First-principles data

B replacing C paired with Sc replacing Si in 4H-silicon carbide (energetically preferred configuration in each charge state) was studied in DD-r²SCAN (remark: not checked against measurements), where its relaxation volume in charge state -1 with the Fermi level at the valence band maximum equals 13.6 Å3, its relaxation volume at charge -1, Fermi level at the bottom of the conduction band equals 13.1 Å3, its strain derivative of the defect formation energy, dE_f/dε, for biaxial tension in the (001) plane, q = -1, EF at the VBM equals -343 meV/%, its rate of change of the formation energy with uniaxial-stress tensile strain along [100], q = -1, Fermi energy at the valence band edge, lowest value over orientations equals -188 meV/% and its max. dE_f/dε over orientations (uniaxial stress ∥ [100], tensile ε > 0, q = -1, EF = E_VBM) equals -112 meV/%. Within DD-r²SCAN, Ba replacing Hf paired with S replacing O in monoclinic hafnia (P2_1/c) (energetically preferred configuration in each charge state) (remark: not checked against measurements) is found to have an Ω_rel at q = 0 of 19.8 Å3, a dE_f/dε for biaxial strain in the (001) plane, tension positive, q = 0 of -492 meV/% and a strain derivative of the defect formation energy under uniaxial tension along [100], charge state 0 of -162 meV/%.